Relaxed structures from a DFT study of a free-standing 3.03 nm thick (10-10) film of WC (P-6m2); 24 atomic layers, unlike faces with the top one C-terminated

They can include metastable forms, forms that only their symmetry keeps from distorting, and reference structures, such as a clean host or a free molecule. Many lattices were held, and may come from another functional.

A film (12 C and 12 W atoms), relaxed in PBEsol:
24
Lattice="2.8405 0 0 0 2.9164 0 0 0 43.6" pbc="T T F"
W 0 1.458 7.652
C 1.42 0 8.421
W 0 0 10.102
C 1.42 1.458 10.937
W 0 1.458 12.608
C 1.42 0 13.44
W 0 0 15.114
C 1.42 1.458 15.949
W 0 1.458 17.624
C 1.42 0 18.458
W 0 0 20.133
C 1.42 1.458 20.968
W 0 1.458 22.642
C 1.42 0 23.477
W 0 0 25.153
C 1.42 1.458 25.989
W 0 1.458 27.665
C 1.42 0 28.498
W 0 0 30.173
C 1.42 1.458 31.005
W 0 1.458 32.68
C 1.42 0 33.501
W 0 0 35.206
C 1.42 1.458 35.804

A film (12 C and 12 W atoms, net moment 0.3 μB), relaxed in r2SCAN:
24
Lattice="2.8405 0 0 0 2.9164 0 0 0 43.6" pbc="T T F"
W 0 1.458 7.545
C 1.42 0 8.321
W 0 0 10.015
C 1.42 1.458 10.859
W 0 1.458 12.542
C 1.42 0 13.383
W 0 0 15.067
C 1.42 1.458 15.911
W 0 1.458 17.595
C 1.42 0 18.438
W 0 0 20.123
C 1.42 1.458 20.966
W 0 1.458 22.649
C 1.42 0 23.492
W 0 0 25.176
C 1.42 1.458 26.019
W 0 1.458 27.703
C 1.42 0 28.544
W 0 0 30.228
C 1.42 1.458 31.069
W 0 1.458 32.755
C 1.42 0 33.587
W 0 0 35.296
C 1.42 1.458 35.917
